Computed values

At the r²SCAN level, an Au atom occupying a Hg lattice site (AuHg) in orthorhombic Cd$_{2}$Hg$_{2}$SeTe$_{3}$ in Pmm2, #25 (1 in every 8 substituted) shows a unit-cell parameter a of 4.541 Å, a unit-cell edge length b of 9.116 Å, a lattice parameter c of 6.439 Å, an average of the 4 shortest interatomic distances from the doping site of 2.697 Å and a relative change in volume per atom of -1.165 %.
According to r²SCAN, monoclinic AlNbO4 in C2/m has a smallest interatomic separation of 1.794 Å.
At the PBEsol level, a tetragonal CaAlSi(110) slab in I4$_{1}$md, #109 (13.4 Å thick film) shows a calculated band gap E$_{g}$ of 0.0 eV. As measured, bulk CaAlSi (phase not stated) has a band gap of 0 eV (a metal, no gap).
According to HSE06, a tetragonal TaRuO$_{4}$(100) slab in I4$_{1}$md, #109 (10.2 Å thick film) (remark: doubtful) has an E$_{vac}$ − E$_{CBM}$ of 5.4 eV.
At the WC level, monoclinic Rh$_{8}$CoNi in P2/m, #10 shows a magnetic moment per atom of 0.3 μB per atom.
At the HSE06 level, a neutral H interstitial ($\mathrm{H_{i}}$) in zeta-vanadium pentoxide (in the oxygen-rich limit, using a cell of 42 atoms) (remark: doubtful: it includes the strain energy of another functional's geometry) shows a formation energy E$_{f}$ of -1.0 eV.
According to PBE0, Br substituting for O in YBiO3 in R3c (8.33% Br) (remark: doubtful) has a M$_{tot}$ per cell of 0.250 μB and a largest atomic spin magnetic moment of 0.108 μB.
At the DD-r²SCANH level, a neutral Sn vacancy defect (VSn) in trigonal BaAlSnH in P3m1, #156 (periodic cell with 36 atoms) shows a largest atomic spin magnetic moment of 0.112 μB.
According to r²SCAN+rVV10, a Ni atom occupying a Mg lattice site (NiMg) in hexagonal MgY$_{2}$N in P6$_{3}$/mmc, #194 (1 in every 8 substituted) (remark: doubtful: it includes the strain energy of another functional's geometry) has a substitution energy E$_{sub}$ of 1.1 eV.
According to HSEsol, a hexagonal SrMgAl$_{4}$(10$\bar{1}$0) slab in P6/mmm, #191 (4.0 Å thick film) has an E$_{vac}$ − E$_{F}$ of 4.4 eV.
According to SevenNet-l3i5 (machine-learned potential), Os substituting for Ru in SrRuGe3 in I4mm (1 in 5) has a substitution energy E$_{sub}$ of 0.7 eV.
According to r²SCAN, a neutral Ca vacancy defect (VCa) (site 2 of 2) in tetragonal ordered Ca$_{4}$As$_{2.5}$P$_{0.5}$ in I$\bar{4}$, #82 (periodic cell with 28 atoms) has a mean density of states in a window of roughly ±0.4 eV centred on E$_{F}$ of 0.180 states/eV per atom.
At the HSE06 level, the (110) surface of Co5GaAl4 in P4/mmm (8.0 Å film) shows an E$_{vac}$ − E$_{F}$ of 4.7 eV.
According to LDA, a sheet of monoclinic TiSnPtS$_{6}$ in Cm, #8 (2 ML) has an ionisation energy of 6.3 eV.
At the HSE06 level, a neutral Sr vacancy defect (VSr) (site 2 of 2) in monoclinic Sr$_{2}$CaSnTe$_{4}$ in P2/m, #10 (periodic cell with 32 atoms) shows a calculated largest energy gap near the Fermi level of 2.053 eV and a calculated HOMO-LUMO gap of 0.000 eV.
According to r²SCAN+rVV10, a monoclinic Ba$_{4}$SbI$_{5}$(100) slab in C2/m, #12 (10.1 Å thick film) has an E$_{vac}$ − E$_{CBM}$ of 2.5 eV.
At the PET-MAD-S 1.6 (machine-learned potential) level, monoclinic CsGaSe$_{2}$ in C2/c, #15 shows a G$_{VRH}$ of 8.59 GPa, a VRH Young's modulus of 21.46 GPa, a Poisson's ratio (Hill) of 0.249, a longitudinal acoustic velocity (polycrystalline average) of 2.441 km s⁻¹, an isotropic aggregate V$_{S}$ of 1.411 km s⁻¹ and a Debye characteristic temperature from elastic data of 143.0 K.
At the PBEsol level, a rhombohedral CoNiCu$_{2}$(11$\bar{2}$0) slab in R3m, #160 (3.7 Å thick film) shows a surface energy per unit area of 2.3 J/m^2.
According to rev-vdW-DF2, rhombohedral TaMoS$_{4}$ in R3m, #160 has a mean density of states in a window of roughly ±0.4 eV centred on E$_{F}$ of 0.346 states/eV per atom.
At the HSE06 level, a Cd atom occupying a Mg lattice site (CdMg) in orthorhombic magnesium silicon nitride (1 in every 8 substituted) shows a unit-cell parameter a of 5.281 Å, a unit-cell edge length b of 6.478 Å, a lattice parameter c of 5.018 Å, an average of the 4 shortest interatomic distances from the doping site of 2.214 Å and a relative change in volume per atom of 1.504 %.
At the HISS level, rhombohedral NdTlS$_{2}$ in R$\bar{3}$m, #166 shows a largest atomic spin magnetic moment of 2.974 μB.
At the PBEsol level, rhombohedral MgY$_{3}$Co$_{8}$ in R3m, #160 shows a unit-cell parameter a of 4.933 Å and a lattice parameter c of 24.26 Å.
At the r²SCAN level, a tetragonal ordered Ta$_{0.625}$Nb$_{0.375}$(110) slab in P4/mmm, #123 (7.0 Å thick film) (remark: doubtful) shows a mean density of states in a window of roughly ±0.2 eV centred on E$_{F}$ of 1.282 states/eV per atom.
According to HISS, a sheet of Cu2SnBr6 in R-3 (1 layer) has a calculated band gap E$_{g}$ of 2.3 eV.
At the vdW-DF-cx level, a tetragonal Ru$_{4}$Ir$_{4}$Co(100) slab in I4/mmm, #139 (8.0 Å thick film) shows a mean density of states in a window of roughly ±0.2 eV centred on E$_{F}$ of 1.384 states/eV per atom, a spin polarisation of the electronic states near the Fermi level of -7.08 % and a largest atomic spin magnetic moment of 0.825 μB.
At the PET-OMat-S (machine-learned potential) level, HfZrTi2N4 in R-3m shows a ΔE$_{f}$ of -1.8 eV per atom.
According to vdW-DF2, trigonal SrAgCu$_{2}$Sb$_{2}$ in P$\bar{3}$m1, #164 has a mean density of states in a window of roughly ±0.4 eV centred on E$_{F}$ of 0.398 states/eV per atom.
At the HSE06 level, a cubic VRu$_{3}$(111) slab in Pm$\bar{3}$m, #221 (10.8 Å thick film) shows a mean density of states in a window of roughly ±0.2 eV centred on E$_{F}$ of 0.839 states/eV per atom.
According to mBEEF, the (100) surface of Pd7SnGe2 in I4/mmm (8.0 Å film) (remark: doubtful: it includes the strain energy of another functional's geometry) has a surface energy per unit area of 1.2 J/m^2.
At the HSE06 level, an orthorhombic Ag$_{2}$CdSiS$_{2}$Se$_{2}$(110) slab in Fmm2, #42 (11.3 Å thick film) shows a calculated lowest direct bandgap of 1.942 eV.
At the PBEsol level, a neutral Pt-on-Cu antisite defect (PtCu) (site 2 of 3) in orthorhombic Pt$_{6}$AuCu$_{5}$ in Immm, #71 (periodic cell with 36 atoms) shows a mean density of states in a window of roughly ±0.4 eV centred on E$_{F}$ of 1.004 states/eV per atom.
According to HISS, trigonal Ac$_{2}$O$_{3}$ (actinium oxide) in P$\bar{3}$m1, #164 has a calculated largest energy gap near the Fermi level of 5.717 eV and a calculated HOMO-LUMO gap of 5.717 eV.